DFT results

We ran harmonic transition-state theory on rev-vdW-DF2 on the reaction Ir(C2H4)2(acac)* → Ir(C2H4)(acac)* + C2H4* on Ir(211) precovered with 4.4 Al per nm² (1.82 nm² cell, acac: acetylacetonate) (remark: this method missed its lab check on clean surfaces' barriers; an adsorbed state may be short-lived; DFT didn't follow the whole path; may be too fast, as any rise to the separated fragments isn't counted) and found that its log10 of the forward rate constant in s⁻¹ (200 °C) is 7.5, its log10 of the forward rate constant in s⁻¹ (300 °C) is 8.7 and its log10 of the forward rate constant in s⁻¹ (400 °C) is 9.5.